r2SCAN+rVV10 gives AgZn2InTe4 (space group I-42m) a lattice contribution to the thermal conductivity along a at 300 K (Boltzmann transport, r2SCAN functional) of 3.79 W/mK, a lattice contribution to the thermal conductivity along b at 300 K (Boltzmann transport, r2SCAN meta-GGA) of 3.79 W/mK, a c-axis lattice thermal conductivity at 300 K from the Boltzmann transport equation with r2SCAN of 3.33 W/mK, a thermal-conductivity-weighted median phonon mean free path at 300 K from r2SCAN BTE calculations of 100.8 nm, a mean κ$_{lat}$ at 300 K with no phonon–isotope scattering (r2SCAN phonon BTE) of 3.67 W/mK and a four-phonon contribution to the total scattering rate of heat-carrying phonons at 300 K (BTE, r2SCAN) of 23.1 %.
DD-RSH-CAM predicts that LiSiB (space group P63mc) has a calculated excess of the smallest direct bandgap over the fundamental bandgap at the DD-RSH-CAM level of 0.81 eV.